Computed values

Formula	Space group	System	Method	Remark	Result
V3PdCu	I4mm	-	PET-OMat-S (machine-learned potential)	without LO-TO splitting	highest phonon wavenumber at q = 0 (without LO–TO splitting) 299 cm⁻¹
AlCuSc2O5	P3m1, trigonal	fixed Sc2CuGaO5 cell	TPSSh	-	theoretical bandgap energy 0.82 eV
Co2Al3	I4/mmm	-	PET-OMat-S (machine-learned potential)	-	ΔEf -0.49 eV atom⁻¹
BiSnCsBr6	P312, trigonal	-	PBEsol	-	atomic volume 42.8 Å³/atom
C4H9PO4S	Pc, monoclinic	-	LDA	-	mh* (harmonic average over directions) 1.682 m_e
CuTi4Te8	F-43m, cubic	-	PBEsol+DMFT	-	largest persistent d-electron local moment in the paramagnet 0.220 Bohr magnetons; maximum instantaneous local moment of a d shell 1.548 Bohr magnetons; quasiparticle mass enhancement factor m*/mb 1.243
Ga8Mn3Hf	P3m1, trigonal	pressure: 3 GPa	PBEsol	-	density of electronic states g(E) within roughly 0.4 eV on either side of the Fermi level 0.457 states/eV per atom; spin polarization ratio near the Fermi energy 3.78 %; largest local magnetic moment (spin contribution) 3.162 Bohr magnetons
SnTe	Pm-3m	at 8 GPa	HSE06	-	density of electronic states g(E) within roughly 0.2 eV on either side of the Fermi level 0.551 states/eV per atom; average Fermi velocity 10.49 10⁵ m/s
CaB2Se4	I4/m	-	PBEsol	-	atomic volume 21.0 Å³/atom
SnZnCdSe4	I-4, tetragonal	-	PET-OMat-S (machine-learned potential)	-	atomic volume 28.5 Å³/atom
Ta2LaKO6	Fm-3m, cubic	-	MACE-MPA-0 (machine-learned potential)	-	atomic volume 13.2 Å³/atom
Li2SrSe2	I4_1/amd, tetragonal	-	HSE06	-	theoretical bandgap energy 3.34 eV
ordered MgS0.25Te0.75	R3m, rhombohedral	-	rMS-RPBEl	-	ΔEf -1.00 eV atom⁻¹
BaAl2ZrO6	R32	on the lattice of BaAl2TiO6	HSE06	-	mean nearest-neighbor separation 1.984 Å; mean Zr-site bond distance (CN = 3) 2.041 Å
WSiSe	P4/nmm	-	rev-vdW-DF2	-	theoretical bandgap energy 0.00 eV
Al5PtMoNb	Pmm2, orthorhombic	-	HSE06	-	ΔEf -0.56 eV atom⁻¹